Computed values

Formula & Space group & Case & Functional & Remark & Result \\
\hline
titanium interfacial diffusion at the coincidence-lattice interface of Rh(111) against Ta-terminated WC-type TaN(0001) & - & coincidence-site match of 16:13 surface cells, θ = 13.9°, TaN strain 1.5%, 1.5% & RPBE & the same calculation in r2SCAN missed its lab check; an idealized interface & segregation energy relative to the most stable site in bulk Rh (negative = favourable) 0.15 eV \\
HfSiO4 (hafnium silicate) & I41/amd & O vacancy adjacent to N incorporated on the O sublattice (V(O)–N(O)), at the lowest point of the migration energy curve & GGA-PBEsol & a rival form or path lies close; not checked against measurements & lowest eigenvalue of the elastic dipole tensor in charge state -1, with the Fermi level at the VBM (positive for lattice expansion) -3.7 eV; P2 (principal elastic dipole components ordered P1 ≤ P2 ≤ P3, positive = expansive), q = -1, EF = E_VBM -0.3 eV; elastic dipole tensor, max. principal value (q = -1, EF at VBM, > 0 for expansion) -0.2 eV \\
hydroxylated monoclinic HfO2(-111) slab carrying 2.3 terminal OH groups, 2.3 bridging OH groups and 2.3 H2O molecules per square nanometer of surface & - & O atom (in C5H7O2; bonded to C; accepting 3 H bonds from O) of reacted acetylacetone (enol) (split into C5H7O2 (on Hf) and H (on O)), at a coverage of 0.76/nm² & PBEsol ΔSCF on r2SCAN+rVV10 geometries & its lab check passed, but had no case like this; other products may be lower & O 1s core ionization energy (relative to the vacuum level of the surface with no adsorbate, calibrated using one experimental peak) 536.31 eV; XPS chemical shift of O 1s from the substrate component 1.43 eV \\
ordered Mg0.125Zn0.875Se & F-43m & Sc incorporated on the Zn sublattice (Sc(Zn)), ordered-alloy cell, site 4b, Se coordination number 4, mean interatomic distance to these Se atoms 2.47 Å & DD-RSH-CAM & - & nearest-neighbour distance dNN of Sc (neighbour: Se), charge +1 2.56 angstrom; off-center distance of the Sc dopant, charge state +1 0.03 angstrom; nearest-neighbour distance dNN of Sc (neighbour: Se), charge 0 2.63 angstrom; off-center distance of the Sc dopant, charge state 0 0.01 angstrom \\
first saddle point for oxidation of the Ge-Si bond of Ge(OH)F2-SiH3, a cluster model of SiGe, by the HO2⁻ anion in water & - & 3 further explicit waters, etchant at 1 mol/L, multistep oxidation; at this point: Ge-O forms and 2 H transfers & ωB97M-V/SMD//B3LYP-D4 & - & Ge-Si Wiberg bond order (bond to the leaving group) 0.90; IAO partial charge of the central Ge 1.40 e; IAO partial charge of the leaving silicon atom 0.44 e; WBI of the forming Ge–O bond 0.08 \\
near-interfacial V_O in an amorphous HfO2/In2O3 bilayer, both layers amorphous & - & distance from interface 1 into the amorphous HfO2: 2.0 Å & TASK & one site in one model; one charge is only metastable; includes a wider rearrangement of the stack; a lower structure may be missing; the same calculation in HSE06 missed its lab check & +2/0 CTL referenced to the VBM of amorphous In2O3 2.83 eV \\
rhombohedral LaAlO3 & R-3c & interstitial Ru, in the lowest form on its migration path & r²SCAN & rough, as the host's stress is far from linear; a rival form or path lies close; depends on the cell's size; not checked against measurements & ΔV_rel (q = +1, EF = EV) 20.6 Å3; relaxation volume at charge +1, Fermi level at the bottom of the conduction band 19.6 Å3 \\
sapphire (alumina) & - & Mo incorporated on the Al sublattice (Mo(Al)), charge 0, spin 3/2, about C3 symmetry, nucleus: Al with 6 O at 1.82 to 1.99 Å, 3.27 Å from the atom with the most spin, mean of 3 alike & HSE & - & N↑ − N↓ in the atom's Voronoi cell 0.004 electrons; s-orbital spin population in the atom's PAW sphere 0.002 electrons; Np↑ − Np↓ in the atom's PAW sphere 0.002 electrons; d-projected spin magnetization within the atom's PAW sphere 0.001 electrons \\